DFT results

RuNi4Al5 (P4/mmm), (110) surface, 4.1 Å film by DFT-r2SCAN => work function 4.83 eV
NbMo2 (I4/mmm), (001) surface, 4.8 Å film by DFT (LDA) => work function 4.10 eV
NbGa (I41/amd), (001) surface, 4.9 Å film by r2SCAN+D3(BJ)-ATM (remark: doubtful) => work function 3.93 eV
AlGaCo2, (110) surface slab, thickness ≈ 8 Å, Hf substituted for the outermost Al by DFT-r2SCAN => work function 4.32 eV
ZnPdLa3, (110) surface slab, ~10 Å thick, indexed on the ordered crystal's axes, outermost La replaced by Nd by DFT-PBEsol => work function 2.93 eV
Sc4GaGeC2 (P-6m2), (11-20) surface, 8.2 Å film by r2SCAN+SOC => work function 2.93 eV
NbCoGe (P63mc), (11-20) surface, 8.0 Å film by DFT-r2SCAN => work function 4.50 eV
Zr2MgN (R3m), (11-20)-oriented surface, film 8.2 angstroms in thickness by DFT-r2SCAN => work function 3.14 eV
CuCo3Ru (R3m), (11-20)-oriented surface, film 3.8 angstroms in thickness by DFT-r2SCAN => work function 4.27 eV
Y2PTe (P63/mmc), (11-20) surface, 6.1 Å film by DFT-r2SCAN => work function 3.26 eV
Au2PtMg3 (P4/mmm), (101)-oriented surface, film 9.1 angstroms in thickness by r2SCAN+SOC => work function 3.85 eV
SnIn2Ag2 (P4/mbm), (101)-oriented surface, film 7.6 angstroms in thickness by DFT-PBEsol => work function 4.08 eV